{"compound": "Zn2Au2Sr", "space_group": "I4/mmm, #139", "system": "Cd incorporated on the Zn sublattice, Cd doping level: 25%", "method": "PBEsol+SOC", "density of states within about 0.4 eV of the Fermi level [states/eV per atom]": 0.412}
{"compound": "Cu2Ag7(100) surface", "space_group": "P-1, #2", "system": "film thickness 9.6 Å", "method": "HSE06", "remark": "doubtful: it includes the strain energy of another functional's geometry", "surface energy [J/m2]": 1.0}
{"compound": "Zn2SeTe", "space_group": "I-42d, #122", "method": "PET-OMat-S (machine-learned potential)", "volume [Å³/atom]": 26}
{"compound": "SnInAu4Sb2(100) surface", "space_group": "I4/mmm, #139", "system": "film thickness 5.6 Å", "method": "optB88-vdW", "remark": "doubtful", "density of states within about 0.2 eV of the Fermi level [states/eV per atom]": 0.543}
{"compound": "Au2Ta3", "space_group": "I4/mmm, #139", "method": "EAM (force field)", "remark": "doubtful: it relaxed to a cell whose proportions differ from the given one's by over 8%", "lowest optical phonon at the zone centre (negative if imaginary) [cm⁻¹]": 69.44}
{"compound": "Ga3PAsSb", "space_group": "P3m1, #156", "system": "neutral P antisite on the Ga site (next to 3 As and 1 P), 36-atom simulation cell, with respect to the elemental phases", "method": "r2SCAN+D3(BJ)-ATM", "formation energy [eV]": 2.7}
{"compound": "Zn5Ni", "space_group": "Amm2, #38", "method": "HSE06", "density of states within about 0.4 eV of the Fermi level [states/eV per atom]": 0.252}
{"compound": "Cu2NiSi(100) surface", "space_group": "I-4m2, #119", "system": "film thickness 7.2 Å", "method": "r2SCAN+rVV10", "surface energy [J/m2]": 2.0}
{"compound": "Pd4Sc2LaMg", "space_group": "R-3m, #166", "method": "r2SCAN+D3(BJ)-ATM", "remark": "doubtful: it includes the strain energy of another functional's geometry", "formation energy [eV/atom]": -0.8}
{"compound": "Zn2MgTe3(100) surface", "space_group": "I-4m2, #119", "system": "film thickness 4.4 Å", "method": "r2SCAN+D4", "surface energy [J/m2]": 0.4}
{"compound": "WMg3O6", "space_group": "R-3, #148", "method": "HSE06", "formation energy [eV/atom]": -2.6}
{"compound": "SnO2", "space_group": "Pnma, #62", "method": "HSE06", "theoretical band gap [eV]": 3.3, "measured": "SnO2 (P42/mnm): band gap 3.54 eV"}
{"compound": "Ni2LaGeSb", "space_group": "P4/nmm, #129", "method": "vdW-DF2", "density of states within about 0.4 eV of the Fermi level [states/eV per atom]": 0.538}
{"compound": "W2NbS3Te3", "space_group": "Cm, #8", "method": "rVV10", "formation energy [eV/atom]": -0.5}
{"compound": "ScY2N3(010) surface", "space_group": "Immm, #71", "system": "film thickness 7.1 Å", "method": "HSE06", "ionization potential [eV]": 3.7}
{"compound": "ZnMg5", "space_group": "R32, #155", "system": "neutral Mg antisite on the Zn site, supercell of 48 atoms", "method": "r2SCAN", "mean outward shift of the defect site's first shell of neighbours [Å]": 0.059, "largest shift of a host atom [Å]": 0.068}
{"compound": "Nb3Te", "space_group": "Pm-3n, #223", "system": "Li incorporated on the Nb sublattice, Li doping level: 16.7%", "method": "revTPSS", "density of states within about 0.4 eV of the Fermi level [states/eV per atom]": 0.684}
{"compound": "CoNb(10-10) surface", "space_group": "P6_3/mmc, #194", "system": "film thickness 8.6 Å", "method": "BEEF-vdW", "remark": "doubtful: it includes the strain energy of another functional's geometry", "surface energy [J/m2]": 2.7}
{"compound": "YSiTe3", "system": "neutral Y-site vacancy in a sheet, 40-atom simulation cell, with respect to the elemental phases", "method": "r2SCAN", "formation energy [eV]": 7.0}
{"compound": "Al3InN4", "space_group": "P2_1, #4", "system": "neutral In antisite on the Al site (site 1 of 3), 32-atom simulation cell, with respect to the elemental phases", "method": "r2SCAN", "formation energy [eV]": 3.3}
{"compound": "Ag4BaAs2", "space_group": "P4_2/mnm, #136", "system": "Se incorporated on the As sublattice, sublattice concentration 1/8", "method": "HSEsol", "density of states within about 0.4 eV of the Fermi level [states/eV per atom]": 0.151}
{"compound": "SrGeF6(001) surface", "space_group": "Fm-3m, #225", "system": "film thickness 12.6 Å", "method": "HSE06", "surface energy [J/m2]": 0.3}
{"compound": "Sn2ZrHfSe8", "space_group": "P-3m1, #164", "system": "P incorporated on the Se sublattice (site 2 of 4), sublattice concentration 1/24", "method": "HSE06+D3(BJ)", "remark": "doubtful: a hybrid seldom loses a moment, so this one has probably kept a false state from its start", "theoretical widest gap near the Fermi level [eV]": 0.829, "theoretical gap between filled and empty levels [eV]": 0.000, "net spin moment of the cell [μB]": 0.000, "largest spin moment on one atom [μB]": 0.001}
{"compound": "Nb2Si(100) surface", "space_group": "I4/mcm, #140", "system": "film thickness 9.2 Å", "method": "r2SCAN", "surface energy [J/m2]": 3.1}
{"compound": "IrCuAl2", "space_group": "Fm-3m", "method": "optB88-vdW", "density of states within about 0.4 eV of the Fermi level [states/eV per atom]": 0.373}
{"compound": "MoWSe2Te2", "space_group": "P-3m1, #164", "system": "Br incorporated on the Te sublattice (site 2 of 2), sublattice concentration 1/16", "method": "r2SCAN+D3(BJ)", "substitution energy [eV]": 0.0}
{"compound": "Ta2CaO6(010) surface", "space_group": "C2/m, #12", "system": "film thickness 5.7 Å", "method": "HSE06", "electron affinity [eV]": 2.0}
{"compound": "NiBa2Te4O10Cl2", "space_group": "P-1, #2", "system": "neutral Cl-site vacancy, 38-atom simulation cell, with respect to the elemental phases", "method": "r2SCAN+rVV10", "remark": "doubtful: it includes the strain energy of another functional's geometry", "formation energy [eV]": 3.6}
{"compound": "PdPt2LaSi2", "space_group": "P-3m1, #164", "method": "PBEsol", "remark": "without LO-TO splitting", "highest zone-center phonon [cm-1]": 326}
{"compound": "HfPtAl", "space_group": "P31m", "method": "PBEsol", "density of states within about 0.4 eV of the Fermi level [states/eV per atom]": 0.392}
{"compound": "TaLi3SSe3", "space_group": "R3m, #160", "system": "Cl incorporated on the Se sublattice, sublattice concentration 1/12", "method": "PBEsol", "net spin moment of the cell [μB]": 1, "largest spin moment on one atom [μB]": 0.381}
{"compound": "InCuAu14", "space_group": "Amm2, #38", "method": "SG4", "density of states within about 0.4 eV of the Fermi level [states/eV per atom]": 0.298}